First-principles data

Q: What does r2SCAN give for Pb dopant on the Si lattice site at the Shockley partial with 90° between its line and Burgers vector in silicon (Si) (Fd-3m) (Burgers vector 1/6⟨112⟩, line along ⟨110⟩, glide plane (111), core structure: glide set, with the single-period reconstruction, one defect per 15.4 Å of line)?
A: The shortest bond length of Pb at the dislocation core in the 0 charge state is 2.60 Å, the Löwdin charge on Pb at the dislocation core in charge state 0 is 0.08 e, the distance from the dislocation core center to the most stable site, q = 0 is 3.5 Å and the Voronoi excess volume, before segregation, of its most favourable core site at charge 0 is 6.3 %.